Calculated properties

* amorphous SiO₂ with 4.1 OH groups/nm², N atom (bonded to 2 C and Al) of intact adsorbed Al(NMe2)3, coverage 0.69 per nm²: r2SCAN+rVV10 (remark: one small patch, and a learned potential made the glass; the surface is metastable, as it has a lower form; at best metastable, as a reacted form is lower) N–C bond length 1.45 angstrom, N–Al bond length 1.79 angstrom, vertical distance above the highest heavy atom of the adsorbate-free surface 0.9 angstrom
* aqueous conversion of [NbO(O2)(OH)(H2O)3] (distorted pentagonal bipyramidal, singlet, ligand bound by 2 O) to [Nb(O2)(OH)3(H2O)2] (pentagonal bipyramidal, singlet, ligand bound by 2 O), balanced by liquid water; ligand, in any protonation state: peroxide: r2SCAN-D4/SMD//B3LYP-D4 with no outer waters (remark: not checked against measurements) standard free energy change ΔG° at 25 °C -17.4 kJ/mol
* fluorine substituting for oxygen in amorphous InGaZnO₄ with a low density of 5.24 g/cm³: HSE (remark: a learned potential made the glass; not checked against measurements) σ(ΔE_rxn) over sites for filling V_O from ½F₂ (q = 0 → +1, E_F = E_C) 0.41 eV, σ(ΔE_rxn) over sites for filling V_O from ½F₂ (q = +2 → +1, E_F = E_C) 0.58 eV
* double-layer α-In₂Se₃ with an AcBbA lower layer (4-fold side up) and a BcCaB upper layer (4-fold side down), under a vertical pressure of 2 GPa, sites lettered from the bottom, anions in capitals: HSE06 on r2SCAN+rVV10 geometries (remark: not checked against measurements; a layer's own planes slip at some shifts, so it may keep its form only by symmetry) valence band edge relative to the vacuum level above the top surface (at 0.30 of the distance from Γ to M) -6.995 eV, fraction of the VBM state localized on layer 1 from the bottom 37 %, fraction of the VBM state localized on layer 2 from the bottom 63 %, energy of the conduction band bottom at the zone centre with the top-side vacuum level set to zero -5.707 eV, layer 1 contribution to the CBM (layers counted from the bottom) 47 %, layer 2 contribution to the CBM (layers counted from the bottom) 53 %